Calculated properties

formula  space group  case  functional  remark  shortest distance between the two Cd atoms [Å]
ordered Mg1.75Cd0.25Rh  C2  intermediate pair configuration  r²SCAN  -  3.799
CdAg5Al10  Cm  far pair  r²SCAN  -  4.970
CoPt3Ni2Al5Cd  C2/m  two solute atoms near each other  r²SCAN  not the ground state  2.796